Computed values

* Th-Ni-In compound ThNiIn (P6̄2m, #189), (101̄0) surface plane, outermost layer a half-occupied layer of ThNiIn, subsurface In: DFT-r2SCAN tensile surface stress averaged over directions 1.6 N/m
* Al₄C₂.₆₂₅Si₀.₃₇₅ (R3̄m, #166), random alloy: DFT-r2SCAN (remark: The cell didn't keep the structure that is given, since its atoms lie 0.31 Å (rms) from their sites, so its values are those of a distorted form) volume 12.5 Å³/atom
* TaAg₃Te₂Se₂ (Cmm2, #35), (110) surface plane, outermost layer a half-occupied layer of Ag, subsurface Te: r2SCAN+rVV10 surface energy 0.41 J/m2
* barium scandium arsenide BaScAs (P4/nmm, #129): r2SCAN+rVV10 layer thickness between outermost nuclei 6.29 Å, layer strain when freed -0.5 %, layer spacing in the crystal 10.51 Å, shortest contact between layers 5.07 Å
* lithium beryllium phosphide LiBeP (P4/nmm, #129), (100) surface plane, outermost layer a half-occupied layer of LiBeP, subsurface LiBeP: DFT-r2SCAN outer atoms move out from slab middle (Li) -0.20 Å, outer atoms move out from slab middle (Be) -0.25 Å, outer atoms move out from slab middle (P) -0.01 Å
* Tb-Mg-Sn compound TbMgSn (I4/mmm, #139), (101) surface plane, outermost layer Mg, subsurface Tb and, on the other side, outermost layer Tb, subsurface Sn: DFT-r2SCAN mean surface energy 1.34 J/m², mean tensile surface stress averaged over directions 0.4 N/m
* MoO₃ (molybdenum trioxide) (P6₃/m, #176), hydrogen interstitial (Hᵢ): r2SCAN with HSE06 band edges zero phonon line (hole capture at charge 0) 3.30 eV, relaxation energy (hole capture at charge 0) 1.10 eV, emission peak if radiative (hole capture at charge 0) 2.21 eV, emission width at 300 K (hole capture at charge 0) 0.69 eV
* yavapaiite-type BaGeP₂O₈, neutral vacant germanium site (Va(Ge)), Ge-rich conditions: DFT-r2SCAN unrelaxed formation energy 13.49 eV, change of net moment 2 μB
* C₉H₆CoN₆O₂ (C2/m, #12), (100) surface plane, outermost layer N, subsurface N: r2SCAN+rVV10 surface energy 0.18 J/m2
* C15 Rh₂Eu, (111) surface plane, outermost layer a half-occupied layer of Rh, subsurface Eu: DFT-r2SCAN work function 2.54 eV
* CsCl-type barium selenide, (111) surface plane, outermost layer a half-occupied layer of Se, subsurface Ba, from the bulk band edges: r2SCAN+rVV10 ionization energy 4.48 eV; vs expt.: BaSe (cubic, Fm-3m): ionisation energy = 4.7 eV (298 K, photoelectric threshold)
* zirconium gallium carbide Zr₂GaC (R3̄m, #166), (101̄1) surface plane, outermost layer a half-occupied layer of Ga, subsurface Zr: DFT-r2SCAN work function 3.30 eV
* Ta₂V₀.₉₁₇Ni₀.₀₈₃O₆ (P4₂/mnm, #136), random alloy: r2SCAN+U volume 11.6 Å³/atom
* alpha-C2SH (Ca₂SiO₅H₂), (001) surface plane, outermost layer a half-occupied layer of O, subsurface H, O, Si, Ca, 2 O and H, from the bulk band edges: DFT-HSE06 electron affinity 1.06 eV
* magnesium zinc oxide MgZnO₂ (P3m1, #156), vacant magnesium site (Va(Mg)), under the most favorable growth conditions for the defect: r2SCAN with HSE06 band edges formation energy with Fermi level at valence band top (charge +2) 3.72 eV, formation energy with Fermi level at valence band top (charge -1) 5.22 eV, formation energy with Fermi level at valence band top (charge -2) 7.42 eV
* olivine-type Mg₂GeS₄, germanium on the magnesium site (Ge(Mg)), site at 0 0 0, multiplicity 4, Wyckoff letter a: r2SCAN with HSE06 band edges (remark: further charges may be stable) emission width at 300 K (electron capture at charge +1) 0.41 eV